1. PdGeSe3 (C2/m): r2SCANh median photon energy hν for optical transitions 4.330 eV